Computed values

At the optB88-vdW//rev-vdW-DF2 level, the reaction cyclo[C(CH2CH3)(SiCl3)CHCHCHCH]* → (EtCp)* + SiCl3* on Ni-terminated δ-Ni2Si(100) (axes b < a < c) (remark: the same calculation in rev-vdW-DF2 missed its lab check; only an estimate, as no saddle converged) shows an E_TS − E_IS, with the adsorbed reactant as initial state of 1.69 eV and a transition-state energy referenced to the vapour-phase reactant of -0.30 eV.

According to PBEsol on r2SCAN geometries, Ru on Al's site in Ta2AlC (P63/mmc) (remark: not checked against measurements) has a defect formation energy of dissolved Ru, chemical potentials fixed by bulk Ru and bulk Al of 1.01 eV.

According to PBEsol on r2SCAN geometries, Cu diffusion by exchange with a vacancy in titanium (P63/mmc) (substitutional on the Ti site, paired with V_Ti) (remark: the same calculation in r2SCAN missed its lab check on differences between solutes) has an E_a for diffusion, equilibrium c_v of 3.01 eV and a diffusion activation energy at constant vacancy concentration of 0.80 eV.

At the PBEsol level, Ir adatom (single) on Ir(111), top layer Ir_3In in composition (remark: the same calculation in r2SCAN+rVV10 missed its lab check on metal adatoms; the added element's arrangement is assumed) shows a ΔE_ads from the free atom (negative = exothermic) of -6.135 eV.

According to RPA+rSE@PBEsol//r2SCAN+rVV10, SiCl4 on an isolated monolayer of WSe2 (adsorbed without dissociation, 0.66/nm²) (remark: not checked against measurements) has a binding energy to the surface (negative if bound) of -0.37 eV.

According to r2SCAN+rVV10, calcium-doped Hf0.5Zr0.5O2 in the polar Pca2_1 phase, Ca on 3.12% of cation sites with compensating V_O on 1.56% of O sites ((111) film, +1% biaxial strain, Zr16Hf15CaO63 SQS cell, single domain, axis 1 = long axis, axis 3 ∥ P (fluorite reference)) has a piezoelectric tensor component e33 at fixed internal coordinates of 0.59 C/m2, an e33, ionic part of -1.85 C/m2 and a clamped-ion component C33 of the elastic tensor of 421 GPa.

At the HSE06 level, an undercoordinated In with one dangling bond, two bonds to P and one to O near the interface of Al2O3-capped, In-terminated InP(001) (InP side of interface 2 with Al2O3 (lower InP(001) face, cation-terminated), distance 0.3 Å) (remark: one site in one model; one charge is only metastable; this method failed its lab check on Si and SiC) shows a 0/-1 trap level above the InP valence band edge of 1.57 eV, a (0/-1) charge transition level below the CBM of InP of -0.24 eV, an E_t − E_v (0/-1), a-Al2O3 of 2.87 eV and a depth of the (0/-1) defect level below the conduction band edge of amorphous Al2O3 of 2.56 eV.

According to ωB97M-V//ωB97X-D3(BJ), the gas-phase dissociative electron attachment e⁻ + SiH2(OiPr) → SiH2 + OiPr⁻ (remark: not checked against measurements) has a thermochemical threshold at 0 K of 1.91 eV.

At the ωB97M-V//ωB97X-D3(BJ) level, gaseous LuBr (name: lutetium monobromide) (remark: more diffuse functions might bind the anion more) shows an anion relaxation energy (E_relaxed − E_neutral geometry) of -0.04 eV.

According to HSE06 ΔSCF on r2SCAN+rVV10 geometries, a surface O atom (bonded to Ga and In, and to Zn of the adsorbate; 0.4 Å below the adsorbate-free surface's top heavy atom) beside the adsorbed product of the step O-H* + ZnEt2 → O-ZnEt* + C2H6 on non-crystalline InGaZnO4 carrying 6.9 OH per nm² of surface (coverage = 0.86/nm2) (remark: its lab check passed, but had no case like this; one small patch, and a learned potential made the glass; the surface is metastable, as it has a lower form; the product may have lower forms) has an O 1s binding energy (referenced to the vacuum level of the adsorbate-free surface, calibrated to one measured line) of 535.15 eV and an O 1s CLS relative to the substrate component of 0.61 eV.

At the DD-r2SCAN level, Bi on Ge's site next to a vacancy of Ge in diamond-cubic Ge (Fd-3m) (net spin 1 μB at charge -2 and 0 μB at charge -3) (remark: depends on the cell's size; such barriers missed their lab check, and real ones can be far lower) shows a ΔE_b for electron capture, q = -2 (classical, from potential energy curves along the configuration coordinate) of 0.04 eV, a Marcus barrier height for electron trapping at the defect with charge -2 of 0.08 eV and a Marcus barrier for hole capture in charge state -3 of 1.76 eV.

According to LAK on r2SCAN geometries, the metal atom (of those within 4 Å) whose 1s level changes most at interstitial H (charge +1) in amorphous In-Ga-Zn-O (In:Ga:Zn = 1:2:1) (remark: such values missed their lab check; a learned potential made the glass; some sites include a lasting rearrangement of the glass) has a magnitude of the ⁶⁷Zn quadrupole coupling constant C_Q, averaged over 5 sites where the metal is Zn of 24.1 MHz, an unsigned ⁶⁷Zn QCC (C_Q), min. over 5 Zn sites of 18.5 MHz, a largest absolute ⁶⁷Zn NQCC (C_Q) of 5 sites with Zn in that position of 30.5 MHz, a variability (1 SD) in the magnitude of the ⁶⁷Zn QCC (C_Q) across 5 Zn-occupied sites of 5.2 MHz, a ⁷¹Ga QCC magnitude (C_Q), avg. of 5 sites where the metal is Ga of 19.1 MHz and a ⁷¹Ga nuclear quadrupole coupling constant C_Q (smallest absolute value, 5 sites with Ga in that position) of 11.9 MHz.

According to r2SCAN-D4//PBE0-D3(BJ), the gas-phase reaction InH2(NiPr2) → InH + HNiPr2 (remark: not checked against measurements) has an enthalpy of activation at 298 K (one step) of 172.5 kJ mol⁻¹.

According to r2SCAN, the Mg(Si)–Vac(C) pair in 4H-carborundum (on the hexagonal site of C and the quasi-cubic site of Si, magnetic moment 1 μB at charge -1 and 0 μB at charge -2, metastable configuration at charge -1) (remark: such energies were too low in their lab check) has a vertical absorption energy for exciting an electron from the defect at charge -2 to the conduction band of 0.57 eV and a photon energy of vertical emission on hole capture at charge -2, if radiative of 2.04 eV.

According to ωB97M-V//r2SCAN+rVV10, atomic Cl adsorbed on hydroxylated rutile SnO2(110), with 4.7 terminal OH and 4.7 bridging OH per nm² (adsorbate loading of 0.78 per nm²) (remark: not checked against measurements; depends on the slab's thickness) has a binding energy to the surface (negative if bound) of -0.38 eV and an energy of adsorption from half an isolated Cl2 molecule of 0.87 eV.

According to a collision-limit estimate on CCSD(T)//PBE0-D3(BJ), the gas-phase reaction SnCl4(NH2Me) → SnCl4 + MeNH2 (remark: not checked against measurements) has a common logarithm of an upper bound on the high-pressure-limit rate constant in s⁻¹ at 200 °C of 9.4, a common logarithm of an upper bound on the high-pressure-limit rate constant in s⁻¹ at 300 °C of 10.9 and a common logarithm of an upper bound on the high-pressure-limit rate constant in s⁻¹ at 400 °C of 11.9.

At the r2SCAN+rVV10//rev-vdW-DF2 level, CH3CCH2 adsorbed on W(110) (remark: the same calculation in rev-vdW-DF2 missed its lab check) shows a formation energy w.r.t. CH4(g) + H2(g) of 1.08 eV.

According to PBE0-D3(BJ), gaseous Sb(OMe)3 has a dipole moment of 1.25 D, a HOMO level of -7.69 eV, a calculated H-L gap of 6.93 eV, an E_ZPE of 328.3 kJ mol⁻¹, a molar entropy under standard conditions of pressure, 298 K of 444 J/(mol K) and a wavenumber of the strongest IR-active mode in the harmonic approximation of 1098 cm⁻¹.

At the DLPNO-CCSD(T)/CBS//B3LYP-D4 plus ωB97M-V/SMD solvation with no outer waters and a literature proton hydration energy level, the aqueous-phase deprotonation [Co(NH3)(H2O)5]³⁺ → [Co(NH3)(OH)(H2O)4]²⁺ + H⁺ (remark: the same calculation in ωB97M-V/SMD missed its lab check; the method's mean absolute error on like measurements is 4.4 log units; a large T1 diagnostic) shows an acidity constant pK_a at 25 °C of -6.5.

At the ωB97M-V//PBE0-D3(BJ) level, the gas-phase reaction BH2(CF3) → BH2 + CF3 (remark: not checked against measurements) shows a ΔH_diss(298 K) of the bond of 440.6 kJ mol⁻¹, a reaction Gibbs energy, Δ_rG, at T = 298 K and p = 1 bar of 395 kJ mol⁻¹, a reaction Gibbs energy, Δ_rG, at T = 500 K and p = 1 bar of 364 kJ mol⁻¹ and a reaction Gibbs energy, Δ_rG, at T = 700 K and p = 1 bar of 333 kJ mol⁻¹.

At the optB88-vdW//rev-vdW-DF2 level, CH3C(C)C(CH)CH3 adsorbed on Ru(10-11) (remark: the same calculation in rev-vdW-DF2 missed its lab check) shows a formation energy w.r.t. CH4(g) + H2(g) of 3.63 eV.

At the ωB97M(2) with measured sublimation enthalpies level, the reaction Mo((CH3)3CN)2Cl2(g) → Mo(s) + 2 CH3C(CH2)CH3(g) + N2(g) + 2 HCl(g) (remark: the same calculation in ωB97M-V missed its lab check) shows a ΔH_298K for the reaction of 1.77 eV.

At the r2SCAN level, the C(O)–H(i) pair in monoclinic hafnium(IV) oxide (P21/c) (O site with 4 Hf ligands, mean bond length 2.20 Å, net spin moment 1 μB when the charge is -2 and 0 μB when it is -3) (remark: one charge is never the lowest (negative U); the pair isn't bound at some charges) shows a mass-weighted displacement ΔQ between charge states -2 and -3 of 2.42 amu^½ Å and a maximum atomic displacement between charge states -2 and -3 of 0.10 Å.

According to r2SCAN ΔSCF, a Hf atom (bonded to 6 O at 1.97 to 2.33 Å and 1 N at 2.54 Å; 2.5 Å into the amorphous HfO2 from the electrode's outer plane) in a stack of amorphous HfO2 between TiN(001) electrodes with 5.2 more O per nm² (remark: atoms' shifts narrowly missed their lab check; one small model of the interface; the stack has a lower, rebuilt form; the oxide's binding energies are probably too high) has an E_B^F(Hf 4f, solid) − E_B^V(Hf 4f, HfF4 gas) of -9.19 eV.

At the rev-vdW-DF2//r2SCAN+rVV10 level, the reaction Cl* + H* → HCl(g) (recombinative desorption) at the two atoms of one dimer (Ge-Cl and Ge-H) on otherwise clean Si0.5Ge0.5(001)-2×1, strained to the lattice of Si (−2.0%) (2.36 nm² cell) (remark: not checked against measurements; one random arrangement of the alloy; the reference surface relaxed to a lower form) shows an energy change of reaction, final state = separated products of 1.52 eV, a ΔE_r to the adsorbed product state, prior to desorption of 1.37 eV and a desorption energy E_des (gaseous product) of 0.15 eV.

According to HSE06//r2SCAN+rVV10, the reaction OH(surface) + HF(g) → F(surface) + H2O(g) on α-quartz SiO2(0001), 9.7 geminal silanols/nm², after 6.3 OH/nm² were exchanged for F (1.44 nm² supercell) (remark: not checked against measurements) has a mean ΔE_rxn from zero up to this coverage of -0.22 eV and a mean energy change of the reaction on going from 3.5 nm⁻² to this coverage of -0.24 eV.

According to r2SCAN+rVV10, a shorted metal-ferroelectric-metal structure of Pca2_1 Hf0.5Zr0.5O2(111) with Ru(0001) as top and bottom electrodes (6 cation planes thick, ordered alloy, hcp Ru strained to fit the film, abrupt single-domain model, polarization counted from cubic fluorite, with 1/2 O removed and 1/2 N added for each outermost cation at its top interface, at the top electrode) (remark: this method missed its lab check; includes any change in the interface's bonding) has a switching-induced shift of the electron injection barrier (P away from minus toward the electrode) of 0.04 eV, a change in electron Schottky barrier height on polarization reversal, scaled to a thick film (P away from minus toward the electrode) of 0.04 eV and a screening length λ_eff of 0.006 Å.

At the r2SCAN+rVV10 level, the etch step *ReCl + *Cl → ReCl2(g) (the Re is an adatom, and takes Cl from the terrace) on Cl-covered Re(0001) (1.0 Cl atoms per nm² on the terrace) (1.05 nm² supercell) (remark: not checked against measurements; a higher saddle may lie on the way) shows a ΔE‡ of 0.90 eV and a transition-state energy relative to the adsorbed products of 0.63 eV.

According to ωB97M-V//r2SCAN+rVV10, adsorbed SiH4 on Si(111):F with every surface Si site bearing one F (adsorbed without dissociation, 0.87/nm²) (remark: not checked against measurements; an idealized termination) has a binding energy to the surface (negative if bound) of -0.15 eV.

At the transition-state theory on r2SCAN+rVV10 level, one HF molecule in amorphous hydrogenated carbon (a-C:H) containing 36 at.% hydrogen (C96H54 model) (remark: not checked against measurements; the glass is a bond-switching model; uncertain by an order of magnitude or more; a real film may be far more permeable) shows a log10 permeability in mol/(m s Pa) at 200 °C (dilute-gas limit, median of 5 cells) of -22.0 and a log10 permeability in mol/(m s Pa) at 400 °C (dilute-gas limit, median of 5 cells) of -19.8.

At the PBEsol (partly with r2SCAN force constants) + T-matrix and Boltzmann transport level, the Er(Al) defect in α-aluminum(III) oxide (R-3c) (isotropic average, with 1e20 neutral defects per cm³) (remark: the same calculation in r2SCAN missed its lab check; may not be converged in the phonon mesh) shows a lattice thermal conductivity κ_L at room temperature for a boundary mean free path of 20 nm of 10.5 W/(m·K), a lattice thermal conductivity κ_L at room temperature for a boundary mean free path of 100 nm of 15.5 W/(m·K) and a lattice thermal conductivity κ_L at room temperature for a boundary mean free path of 1000 nm of 20.8 W/(m·K).

At the LDA level, tetragonal (P42/nmc) ZrO2 with Y on 12.5% of the cation sites and compensating vacancies on 3.12% of the O sites, with the dopants filling adjacent cation planes in turn, normal to the polar phase's a axis (Zr28Y4O62 periodic cell, no epitaxial constraint, relaxed lattice) (remark: not checked against measurements) shows a pseudocubic lattice parameter, shortest axis of 5.076 Å, an intermediate pseudocubic lattice constant of 5.078 Å and a longest pseudocubic lattice constant of 5.088 Å.